With LDA on rescaled PBEsol geometries, we obtain for the (465) face of copper in Fm-3m (miscut from (111), without reconstruction) (remark: not checked against measurements) a work function of 5.0 eV. Experimentally, Cu (fcc, Fm-3m) has a work function of 4.4 eV (polycrystal).
Calculations on the reaction O-Hf(C5H5)(NMe2)2* + H2O → O-Hf(NMe2)2(OH)* + CpH (co-reactant's ligand exchange; following O-H* + HfCp(NMe2)3 → O-Hf(C5H5)(NMe2)2* + HNMe2; the grafted Hf is bonded to one O of the surface) on α-cristobalite SiO2(101) with 4.9 single Si-OH groups per nm² (1.63 nm² surface cell) with r²SCAN+rVV10 (remark: this method missed its lab check on barriers; a higher saddle may lie on the way) yield an activation barrier (from the adsorbed state) of 1.07 eV, a transition-state energy (relative to the separated reactants) of 0.28 eV and a reverse barrier (from the adsorbed products) of 0.57 eV.
Calculations on the band of the in-plane vibration of H bonded to three Ru (the lower in wavenumber of 2 such; one mode per cell) at the reacting site after the step N2H4 → NHNH2* + H* (N2H4 dissociates at a bond to H) on bare Ru(0001) (1.0 nm² cell) with r²SCAN+rVV10 (remark: such values missed their lab check in r2SCAN+rVV10; the product may have lower forms) yield a harmonic wavenumber of 783 cm-1 and a harmonic wavenumber with D in place of H of 554 cm-1.
Calculations on an O atom (bonded to 2 In and 1 Zn; 3.22 Å from the defect) at an O vacancy holding one H (charge +1; as H on metal; the missing O was bonded to 2 In and 1 Ga; nearest metals Ga at 1.8 Å, In at 2.2 Å, In at 3.0 Å, Ga at 3.7 Å and Ga at 3.7 Å) in InGaZnO4 with an amorphous structure with HSE06 on r²SCAN geometries (remark: such values missed their lab check; a learned potential made the glass) yield a quadrupole coupling C_Q of ¹⁷O of 5.20 MHz.
With transition-state theory on r²SCAN+rVV10, we obtain for the reaction H2O → OH* + H* (dissociative adsorption) on bare Mo(110) (1.12 nm² cell) (remark: this method missed its lab check on barriers) a log10 of the rate constant of crossing the barrier in s⁻¹ (from the adsorbed state, 100 °C) of 9.6, a log10 of the rate constant of crossing the barrier in s⁻¹ (from the adsorbed state, 200 °C) of 10.1, a log10 of the rate constant of crossing the barrier in s⁻¹ (from the adsorbed state, 300 °C) of 10.5 and a log10 of the rate constant of crossing the barrier in s⁻¹ (from the adsorbed state, 400 °C) of 10.7.
With PBEsol ΔSCF on r²SCAN geometries, we obtain for Zn on Si's site next to interstitial O in diamond cubic Si in Fd-3m (charge 0, atom: Zn with 1 O at 2.05 Å and 2 Si at 2.27 Å, part of the defect) (remark: such values missed their lab check, which had only other elements; one k-point can split like atoms by about 0.3 eV) a core-level Zn 2p binding-energy shift (relative to Zn on Si's site at charge -2) of 1.38 eV.
Calculations on Cr on the Hf site (Cr(Hf)) in monoclinic hafnium dioxide (spin state with total moment 3 μB for defect charge -1 and 4 μB for defect charge -2) with HISS (remark: one vibration describes it poorly; the host also self-traps holes; such values missed their lab check) yield an emission width at 0 K (hole capture at charge -2) of 0.48 eV.
Calculations on diffusion of the Cu vacancy along the coincidence interface of Al-terminated θ-CuAl2(001) with TiN(001) (surface cell ratio 1:4, misorientation 0°, ε1 = 0.3% and ε2 = 0.3% in TiN) with r2SCAN (remark: this method missed its lab check; an idealized interface) yield a migration barrier (along [010]) of 1.20 eV, a migration barrier (along [-100]) of 1.20 eV, a migration barrier in the easiest direction minus the bulk's of 0.36 eV and a migration barrier in the easiest direction minus the bulk's, plus the segregation energy of 0.42 eV.
Calculations on an isolated Ir adatom at an Mn-alloyed B-type step edge on Ir(111) (Mn in alternate edge sites) with transition-state theory on PBEsol (remark: the same calculation in r2SCAN+rVV10 missed its lab check on barriers; the adatom is metastable, as it's lower once it enters or rearranges the surface; the added element's arrangement is assumed; the prefactor is assumed, and may be tenfold off) yield a rate per path of descending the step by exchange (25 °C) of 1.3e+09 s⁻¹, a rate per path of descending the step by exchange (100 °C) of 5.8e+09 s⁻¹, a rate per path of descending the step by exchange (250 °C) of 3.3e+10 s⁻¹ and a rate per path of descending the step by exchange (400 °C) of 8.7e+10 s⁻¹.
Calculations on Na on the Al site (Na(Al)) in alpha-aluminium oxide (charge state -2, free-carrier scattering neglected, defect concentration 1 × 10²⁰ cm⁻³, T = 300 K, RTA) with PBEsol (partly with r²SCAN force constants) + T-matrix and Boltzmann transport (remark: the same calculation in r2SCAN missed its lab check on dopants that give free carriers; the defect's scattering is probably a little low) yield a phonon frequency (below which 50% of the heat is carried) of 4.3 THz and a phonon mean free path (below which 50% of the heat is carried) of 54 nm.
With HISS, we obtain for N on O's site with added F near the interface of amorphous Al2O3 on amorphous InGaZnO4 (0.2 Å into the amorphous InGaZnO4 from interface 1) (remark: one site in one model; one charge is only metastable; the glass itself may hold the carrier; includes a wider rearrangement of the stack; its depth differs with its charge; the same calculation in HSE06 missed its lab check) a transition level above valence band of amorphous InGaZnO4 (+4/+3) of 3.56 eV.
With r²SCAN+rVV10//rev-vdW-DF2, we obtain for the reaction Al(dmap)(CH3)* → Al(CH3)* + dmap* on Al-terminated θ-CuAl2(001) (dmap: 1-dimethylamino-2-propoxide) (remark: the same calculation in rev-vdW-DF2 missed its lab check; the surface itself rearranges) an activation barrier from the adsorbed reactant of 0.82 eV.